## Hg3CdS2Se2 (Cmm2)
revM11 results
theoretical band gap E_g: 4.65 eV

## Cu3Fe7Ni2Pd2 (P4mm)
hybrid DFT (HSE06) results
theoretical band gap E_g: 0.00 eV

## TaWCo3Cu (R3m)
HSEsol results
theoretical band gap E_g: 0.00 eV

## ZnSiP2 (Pna21), -1.5% strain applied along the [100] axis
r2SCANh results
theoretical band gap E_g: 2.09 eV
lab value: unstrained ZnSiP2 (chalcopyrite, I-42d): band gap 2.1 eV